First-principles data

We ran revPBE+D3(BJ) on a Cu dopant on a Zn site in zinc silicon nitride (R3m, no. 160) (site fraction 1/7) and found that its net spin magnetic moment per cell is 1 Bohr magnetons and its highest spin moment of any atom is 0.340 Bohr magnetons.
We ran GGA-PBE on the (100) surface of SrCaGe (Pnma) (8.2 Å film) and found that its vacuum work function is 2.31 eV.
We ran GGA-PBE on a P dopant on an O site (site 2 of 5) in ordered Ge$_{0.5}$Si$_{0.5}$O$_{2}$ (C2, no. 5) (site fraction 1/24) and found that its unit cell dimension a is 9.197 angstrom, its cell parameter along the b axis is 5.088 angstrom, its length of lattice vector c is 9.030 angstrom, its mean dopant–neighbour distance over the 2 closest atoms is 2.292 angstrom and its relative change in volume per atom is 2.319 %.
We ran AM05 on a neutral Be vacancy in BeSO4 (I-4) (30-atom cell) and found that its net spin magnetic moment per cell is 2 Bohr magnetons and its highest spin moment of any atom is 0.280 Bohr magnetons.
We ran GGA-PBE on HfNbC$_{2}$ (R$\bar{3}$m, no. 166) and found that its V/N is 11.8 Å³ per atom.
We ran PBE+D3(BJ) on a sheet of Sn4S5Se3 (Cm) (1 layer) and found that its formation energy from the elements is -0.38 eV atom⁻¹.
We ran vdW-DF-cx on a Bi dopant on a Se site (site 4 of 4) in WHf$_{3}$Se$_{8}$ (Pmm2, no. 25) (site fraction 1/16) and found that its mean density of states in a window of roughly ±0.4 eV centred on E$_{F}$ is 0.519 states/eV per atom.
We ran GGA-PBEsol on the (11-20) surface of Ga3AlAs4 (P3m1) (8.0 Å film) and found that its ionisation energy is 5.30 eV.
When a two-dimensional (2D) nanosheet of ordered PtSe$_{0.25}$S$_{1.75}$ (P3m1, no. 156) (2 monolayers) is calculated with HSE06 (remark: doubtful), the ionisation energy is 6.36 eV.
When the (10$\bar{1}$0) surface plane of PdCo$_{2}$Si$_{6}$ (P$\bar{3}$m1, no. 164) (film 9.8 angstroms in thickness) is calculated with r²SCAN (remark: doubtful), the mean density of states in a window of roughly ±0.2 eV centred on E$_{F}$ is 0.394 states/eV per atom.
When the (110) surface plane of elemental silicon-I (5.8 Å layer with hydrogen surface passivation) is calculated with SevenNet-0 (machine-learned potential), the surface formation energy with respect to the bulk and H$_{2}$ molecules is -0.024 J/m^2.
When PtNiZn2 (Pmmm) is calculated with GGA-PBEsol, the mean density of states in a window of roughly ±0.2 eV centred on E$_{F}$ is 0.257 states/eV per atom, the G$_{VRH}$ is 70.75 GPa and the isotropic Young's modulus in the Voigt–Reuss–Hill (VRH) scheme is 188.3 GPa.
When the (110) surface of FeCu (P4/mmm) (5.2 Å film) is calculated with RPBE, the mean density of states in a window of roughly ±0.2 eV centred on E$_{F}$ is 1.007 states/eV per atom, the spin polarization around the Fermi energy is -67.03 % and the highest spin moment of any atom is 2.862 Bohr magnetons.
We ran vdW-DF-C09 on the (010) surface plane of Li$_{4}$AlTaO$_{6}$ (Amm2, no. 38) (film 15.5 angstroms in thickness) and found that its electron affinity (EA) is 2.03 eV.
We ran RPBE on a neutral Se vacancy (site 1 of 2) in K2Pt4Se3S3 (Cm) (24-atom cell) and found that its computed max. energy gap near E$_{F}$ is 0.289 eV and its computed E$_{gap}$ (HOMO-LUMO) is 0.289 eV.
We ran GGA-PBEsol on the (010) surface plane of Fe$_{3}$Co (Cmmm, no. 65) (film 7.9 angstroms in thickness) and found that its highest spin moment of any atom is 2.727 Bohr magnetons.
We ran LDA on a two-dimensional (2D) nanosheet of BiSbS$_{3}$ (Cm, no. 8) (3 monolayers) and found that its computed lowest direct band-gap energy E$_{dir}$ is 0.508 eV.
We ran GLLB-SC on a two-dimensional (2D) nanosheet of Sb$_{2}$AsPO$_{8}$ (remark: doubtful) and found that its hole effective mass (harmonic mean over directions) is 0.894 mₑ.
When Pd$_{2}$Ni$_{3}$ (C2/m, no. 12) is calculated with EAM (force field) (remark: without LO-TO splitting), the highest phonon wavenumber at q = 0 (without LO–TO splitting) is 258 1/cm.
When CuCd$_{2}$ScS$_{4}$ (I$\bar{4}$2m, no. 121) is calculated with PET-OMat-S+D3(BJ) (machine-learned potential), the elastic constant C$_{44}$ is 18.99 GPa, the ω$_{max}$(Γ) of the simulation cell is 347.7 1/cm, the Hill-averaged Poisson ratio is 0.409, the isotropic aggregate V$_{P}$ is 4.486 km s⁻¹, the isotropic aggregate V$_{S}$ is 1.757 km s⁻¹ and the Θ$_{D}$ (elastic) is 209.5 K.
We ran r2SCAN+D3(BJ) on a two-dimensional (2D) nanosheet of TiSnSe$_{2}$Te$_{2}$ (Pm, no. 6) (2 monolayers) and found that its cleavage energy is 0.33 J/m^2.
When Y$_{2}$GeSiO$_{7}$ (Cm, no. 8) is calculated with SevenNet-0 (machine-learned potential), the V/N is 14.0 Å³ per atom.
We ran r²SCAN on a Ga dopant on a Si site in Si$_{2}$GeO$_{6}$ (C2, no. 5) (site fraction 1/8) (remark: doubtful) and found that its net spin magnetic moment per cell is 0.351 Bohr magnetons and its highest spin moment of any atom is 0.155 Bohr magnetons.
We ran AM05 on rock-salt SrO (Fm-3m) and found that its computed max. energy gap near E$_{F}$ is 3.227 eV and its computed E$_{gap}$ (HOMO-LUMO) is 3.227 eV. In experiments on it, the band gap is 6.0 eV.
We ran PET-OMat-S+D3(BJ) (machine-learned potential) on ordered In$_{0.5}$Ga$_{0.5}$Se (P3m1, no. 156) and found that its V/N is 26.8 Å³ per atom.
When a sheet of MgSn3O4 (Pmm2) (1 layer) is calculated with rev-vdW-DF2, the formation energy from the elements is -1.62 eV atom⁻¹.
When Al3GaO6 (Pm) is calculated with GGA-PBEsol, the ω$_{max}$(Γ) of the simulation cell is 809.2 1/cm and the ΔH$_{mix}$ relative to Al$_{2}$O$_{3}$ (R3m) and Ga$_{2}$O$_{3}$ (R3m) is -19.84 meV/atom.
We ran GGA-PBE on the (010) surface plane of Ti$_{5}$CN$_{4}$ (Immm, no. 71) (film 6.4 angstroms in thickness) and found that its average nearest-neighbor distance is 2.069 angstrom, its film thickness measured between the outermost atomic centers is 4.397 angstrom and its minimum atomic pair distance r$_{min}$ is 1.991 angstrom.
When the (010) surface plane of ordered Mg$_{0.5}$Zn$_{0.5}$O (Pmc2$_{1}$, no. 26) (film 16.8 angstroms in thickness) is calculated with GGA-PBEsol, the ionisation energy is 5.19 eV.
We ran r2SCAN+D3(BJ) on S substituting for Se in SiSe2 (C2/c) (1 in 24) and found that its unit cell dimension a is 11.30 angstrom, its cell parameter along the b axis is 5.920 angstrom, its length of lattice vector c is 5.824 angstrom, its mean dopant–neighbour distance over the 2 closest atoms is 2.140 angstrom and its relative change in volume per atom is -0.519 %.
We ran PET-MAD-S 1.6 (machine-learned potential) on the (11$\bar{2}$0) surface plane of ordered HgS$_{0.5}$Se$_{0.5}$ (P3m1, no. 156) (film 8.5 angstroms in thickness) and found that its specific surface energy is 0.17 J/m^2.
When the (11$\bar{2}$0) surface plane of ordered Mg$_{0.5}$Zn$_{0.5}$S$_{0.5}$Se$_{0.5}$ (P3m1, no. 156) (film 10.1 angstroms in thickness) is calculated with LDA, the electron affinity (EA) is 3.90 eV.